| Formula | Space group | Case | Method | Remark | Result |
|---|---|---|---|---|---|
| monoclinic HfO2 | P21/c | interstitial H, charge -1, no free-carrier scattering, 1e20 defects/cm³, averaged over directions | HSE06 (partly with r2SCAN force constants) + T-matrix and Boltzmann transport | the same calculation in r2SCAN missed its lab check on dopants that give free carriers; the defect's scattering is probably a little low; the host's anharmonic force constants fit less well than usual | κ_lat at 300 K with defect-induced IFC changes alone (defect mass set to zero) 11.4 W m-1 K-1 |
| GaN | - | Cl substituting for N (ClN), charge +2, no free-carrier scattering, 1e20 defects/cm³, averaged over directions | PBEsol (partly with r2SCAN force constants) + T-matrix and Boltzmann transport | the same calculation in r2SCAN missed its lab check on dopants that give free carriers | lattice thermal conductivity κ_L at 300 K in the mass-only approximation for defect scattering 213 W m-1 K-1 |
| cubic diamond (C) | - | Te at a substitutional site (TeC), charge +2, no free-carrier scattering, 1e20 defects/cm³ | PBEsol (partly with r2SCAN force constants) + T-matrix and Boltzmann transport | the same calculation in r2SCAN missed its lab check on dopants that give free carriers; from a small supercell, whose images affect the defect strongly | phonon thermal conductivity at 300 K with mean free paths limited to 20 nm by boundary scattering 63.4 W m-1 K-1; phonon thermal conductivity at 300 K with mean free paths limited to 100 nm by boundary scattering 167 W m-1 K-1; phonon thermal conductivity at 300 K with mean free paths limited to 1000 nm by boundary scattering 297 W m-1 K-1 |
| ZnInGaO4 | R3m | Sb substituting for In (SbIn), ordered model, charge +2, no free-carrier scattering, averaged over directions | PBEsol (partly with r2SCAN force constants) + T-matrix and Boltzmann transport | the same calculation in r2SCAN missed its lab check on dopants that give free carriers; the defect's scattering is probably a little low; the real, disordered material conducts heat much less well | phonon thermal conductivity at 300 K and a defect density of 1 × 10¹⁷ cm⁻³ 23.2 W m-1 K-1; lattice thermal conductivity (LTC) with 1 × 10^18 defects/cm^3 at T = 300 K 23.2 W m-1 K-1; phonon contribution to the thermal conductivity at 300 K with 1 × 10¹⁹ defects per cm³ 23.0 W m-1 K-1; phononic thermal conductivity at 300 K with 1 × 10²⁰ defects per cubic centimeter 21.2 W m-1 K-1; phononic thermal conductivity at 300 K with 1 × 10²¹ defects per cubic centimetre 14.9 W m-1 K-1 |
| 3C-SiC | F-43m | Be substituting for Si (BeSi), charge -2, no free-carrier scattering, 1e20 defects/cm³ | PBEsol (partly with r2SCAN force constants) + T-matrix and Boltzmann transport | the same calculation in r2SCAN missed its lab check on dopants that give free carriers; the defect's scattering is probably a little low; the change in the bonds probably reaches beyond the atoms calculated | κ_L (300 K, defect IFC perturbation only) 338 W m-1 K-1 |
| GaAs | - | interstitial N atom (N_i), charge -1, no free-carrier scattering, 1e20 defects/cm³ | PBEsol (partly with r2SCAN force constants) + T-matrix and Boltzmann transport | the same calculation in r2SCAN missed its lab check on dopants that give free carriers; the defect's scattering is probably a little low; from a small supercell, whose images affect the defect strongly; rough, as it relaxed to another structure than r2SCAN's; that move may be an artifact of one k-point; rough, as its distortion may be an artifact of one k-point | phonon thermal conductivity at 300 K with mean free paths limited to 20 nm by boundary scattering 4.56 W m-1 K-1; phonon thermal conductivity at 300 K with mean free paths limited to 100 nm by boundary scattering 8.01 W m-1 K-1; phonon thermal conductivity at 300 K with mean free paths limited to 1000 nm by boundary scattering 12.2 W m-1 K-1 |
| beta-Ga2O3 | - | Co substituting for Ga (CoGa), octahedral Ga site, neutral, averaged over directions | PBEsol (partly with r2SCAN force constants) + T-matrix and Boltzmann transport | the same calculation in r2SCAN missed its lab check | phonon thermal conductivity at 300 K and a defect density of 1 × 10¹⁷ cm⁻³ 17.0 W m-1 K-1; lattice thermal conductivity (LTC) with 1 × 10^18 defects/cm^3 at T = 300 K 17.0 W m-1 K-1; phonon contribution to the thermal conductivity at 300 K with 1 × 10¹⁹ defects per cm³ 16.9 W m-1 K-1; phononic thermal conductivity at 300 K with 1 × 10²⁰ defects per cubic centimeter 16.2 W m-1 K-1; phononic thermal conductivity at 300 K with 1 × 10²¹ defects per cubic centimetre 12.8 W m-1 K-1 |
| MgO | - | S substituting for O (SO), neutral | PBEsol (partly with r2SCAN force constants) + T-matrix and Boltzmann transport | the same calculation in r2SCAN missed its lab check | phonon thermal conductivity at 300 K and a defect density of 1 × 10¹⁷ cm⁻³ 54.2 W m-1 K-1; lattice thermal conductivity (LTC) with 1 × 10^18 defects/cm^3 at T = 300 K 54.0 W m-1 K-1; phonon contribution to the thermal conductivity at 300 K with 1 × 10¹⁹ defects per cm³ 52.2 W m-1 K-1; phononic thermal conductivity at 300 K with 1 × 10²⁰ defects per cubic centimeter 42.1 W m-1 K-1; phononic thermal conductivity at 300 K with 1 × 10²¹ defects per cubic centimetre 23.9 W m-1 K-1 |
| α-Al2O3 | R-3c | Au substituting for Al (AuAl), charge +2, no free-carrier scattering, 1e20 defects/cm³, averaged over directions | HSE06 (partly with r2SCAN force constants) + T-matrix and Boltzmann transport | the same calculation in r2SCAN missed its lab check on dopants that give free carriers; the defect's scattering is probably a little low; may not be converged in the phonon mesh | phonon thermal conductivity at 300 K with mean free paths limited to 20 nm by boundary scattering 10.0 W m-1 K-1; phonon thermal conductivity at 300 K with mean free paths limited to 100 nm by boundary scattering 14.4 W m-1 K-1; phonon thermal conductivity at 300 K with mean free paths limited to 1000 nm by boundary scattering 19.7 W m-1 K-1 |
| zinc-blende GaP | F-43m | interstitial O, charge -2, no free-carrier scattering | PBEsol (partly with r2SCAN force constants) + T-matrix and Boltzmann transport | the same calculation in r2SCAN missed its lab check on dopants that give free carriers; the defect's scattering is probably a little low | phonon thermal conductivity at 300 K and a defect density of 1 × 10¹⁷ cm⁻³ 96.5 W m-1 K-1; lattice thermal conductivity (LTC) with 1 × 10^18 defects/cm^3 at T = 300 K 93.2 W m-1 K-1; phonon contribution to the thermal conductivity at 300 K with 1 × 10¹⁹ defects per cm³ 73.4 W m-1 K-1; phononic thermal conductivity at 300 K with 1 × 10²⁰ defects per cubic centimeter 37.3 W m-1 K-1; phononic thermal conductivity at 300 K with 1 × 10²¹ defects per cubic centimetre 15.3 W m-1 K-1 |
| bixbyite In2O3 | Ia-3 | B substituting for In (BIn), C2-symmetric In site, neutral, B relaxed off the site, like an interstitial beside a vacancy, 1e20 defects/cm³ | PBEsol (partly with r2SCAN force constants) + T-matrix and Boltzmann transport | the same calculation in r2SCAN missed its lab check | lattice thermal conductivity κ_L at 300 K in the mass-only approximation for defect scattering 12.2 W m-1 K-1; κ_L (300 K, defect IFC perturbation only) 8.32 W m-1 K-1 |
| β-Si3N4 | - | interstitial H atom (H_i), charge +1, no free-carrier scattering, averaged over directions | PBEsol (partly with r2SCAN force constants) + T-matrix and Boltzmann transport | the same calculation in r2SCAN missed its lab check on dopants that give free carriers; the defect's scattering is probably a little low; this method makes the pure crystal's conductivity far too high | phonon thermal conductivity at 300 K and a defect density of 1 × 10¹⁷ cm⁻³ 163 W m-1 K-1; lattice thermal conductivity (LTC) with 1 × 10^18 defects/cm^3 at T = 300 K 163 W m-1 K-1; phonon contribution to the thermal conductivity at 300 K with 1 × 10¹⁹ defects per cm³ 160 W m-1 K-1; phononic thermal conductivity at 300 K with 1 × 10²⁰ defects per cubic centimeter 140 W m-1 K-1; phononic thermal conductivity at 300 K with 1 × 10²¹ defects per cubic centimetre 86.0 W m-1 K-1 |